Computed values

SrNb6Sn6 in P6/mmm, point defect V_Sn^{0} (site 1 of 3), 26-atom host supercell by r2SCAN -> density of states within about 0.4 eV of the Fermi level 0.697 states/eV per atom
Hf2InC(11-20) slab in R3m, 9.8 Å thick film by SevenNet-0 (machine-learned potential) -> surface energy 1.74 J/m²
Au5Zn2Al2(010) slab in C2/m, 8.7 Å thick film by HSE06 (remark: doubtful: it includes the strain energy of another functional's geometry) -> surface energy 0.81 J/m²
FeCoPtNi(100) slab in I-4m2, 7.3 Å thick film by r2SCAN -> surface energy 2.40 J/m²
Zr3S2Te4 in P3m1 by HSE06+D3(BJ) (remark: doubtful) -> density of states within about 0.4 eV of the Fermi level 0.149 states/eV per atom
WMoSSe3 in P21/m, sheet, 1 layer by TM (remark: doubtful: it includes the strain energy of another functional's geometry) -> formation energy -0.71 eV per atom
Cs5AuAs2 in R-3m by mBJ -> electron effective mass 0.51 electron masses
V5Pd7 in C2/m by PET-OMat-S (machine-learned potential) (remark: without LO-TO splitting) -> highest zone-center phonon 244 cm⁻¹